Calculated properties

Sr<sub>2</sub>ZrO<sub>4</sub>(010) surface in Pbam, 5.1 Å film by DFT-PBEsol => surface energy 1.2 J m⁻²
BaPdP in I41md, (110) surface, 12.4 Å film by r2SCAN+SOC (remark: doubtful: it includes the strain energy of another functional's geometry) => surface energy 0.7 J m⁻²
CsCl-type LaAg(110) surface, 13.3 Å film by r2SCAN+SOC => surface energy 0.8 J m⁻²
ScV2 in I4/mmm, (100) surface, 7.9 Å film by DFT-HSE06 (remark: doubtful: it includes the strain energy of another functional's geometry) => surface energy 2.2 J m⁻²
InGaAs<sub>2</sub>(100) surface in P-4m2, 14.5 Å film by DFT-HSE06 => surface energy 0.6 J m⁻²
MnAu2Ag in I-4m2, (100) surface, 4.0 Å film by SevenNet-l3i5 (machine-learned potential) => surface energy 1.0 J m⁻²
Sc5RuPd4 in P4/mmm, (110) surface, 6.9 Å film by r2SCAN+SOC (remark: doubtful: it includes the strain energy of another functional's geometry) => surface energy 1.5 J m⁻²
ZrCu2Ga in Fm-3m, (110) surface, 6.5 Å film by r2SCAN+SOC => surface energy 1.7 J m⁻²
Cs<sub>2</sub>IrClBr<sub>5</sub>(100) surface in I4mm, 14.7 Å film by DFT-r2SCAN => surface energy 0.1 J m⁻²
AuSn2 in C2/c, (001) surface, 10.7 Å film by DFT-HSE06 (remark: doubtful: it includes the strain energy of another functional's geometry) => surface energy 0.5 J m⁻²
NaMg<sub>2</sub>InSe<sub>4</sub>(100) surface in I-42m, 6.2 Å film by PET-MAD-S 1.6 (machine-learned potential) => surface energy 0.6 J m⁻²
MoRuGe<sub>4</sub>(100) surface in P2<sub>1</sub>/m, 6.3 Å film by OFR2 (remark: doubtful: it includes the strain energy of another functional's geometry) => surface energy 1.4 J m⁻²
ZrCu<sub>2</sub>Sn(10-10) surface in P6<sub>3</sub>/mmc, 11.1 Å film by MACE-MPA-0 (machine-learned potential) => surface energy 1.5 J m⁻²
YTaN2 in R-3m, (10-10) surface, 5.6 Å film by N12 (remark: doubtful: it includes the strain energy of another functional's geometry) => surface energy 2.2 J m⁻²
UMn<sub>4</sub>P<sub>2</sub>(001) surface in P4<sub>2</sub>/mnm, 5.4 Å film by DFT-PBEsol (remark: doubtful) => surface energy 2.8 J m⁻²
FeAl3 in P42/mnm, (001) surface, 15.7 Å film by PET-OMat-S (machine-learned potential) => surface energy 2.0 J m⁻²
perovskite LuGaO3 in Pnma, (100) surface, 5.5 Å film by SOGGA (remark: doubtful: it includes the strain energy of another functional's geometry) => surface energy 1.4 J m⁻²
NiSbAs(110) surface in Pmn2<sub>1</sub>, 8.9 Å film by SCAN+rVV10 (remark: doubtful: it includes the strain energy of another functional's geometry) => surface energy 0.8 J m⁻²
MoPAs(010) surface in Cmc2<sub>1</sub>, 22.9 Å film by DFT-PBEsol => surface energy 1.2 J m⁻²
Ir<sub>2</sub>In<sub>3</sub>(0001) surface in P-3m1, 16.5 Å film by HISS (remark: doubtful: it includes the strain energy of another functional's geometry) => surface energy 1.2 J m⁻²
Pt<sub>4</sub>Au(110) surface in I4/m, 13.3 Å film by EAM (force field) => surface energy 1.6 J m⁻²
Ba<sub>3</sub>Au(11-20) surface in R-3m, 9.2 Å film by DFT-PBEsol => surface energy 0.5 J m⁻²
SrAl<sub>2</sub>As<sub>2</sub>(11-20) surface in P6<sub>3</sub>/mmc, 4.0 Å film by DFT-HSE06 (remark: doubtful: it includes the strain energy of another functional's geometry) => surface energy 0.6 J m⁻²
BaPd2Al5 in Immm, (010) surface, 7.3 Å film by PET-MAD-S 1.6 (machine-learned potential) => surface energy 1.2 J m⁻²